First-principles data

Ca3Ag2Zn2P4 (P-3m1, No. 164) by r2SCAN -> formation enthalpy -0.8 eV atom⁻¹
KPtPS4 (I4/mcm, No. 140) by r²SCAN+rVV10 -> cohesive energy with SOC 3.88 eV atom⁻¹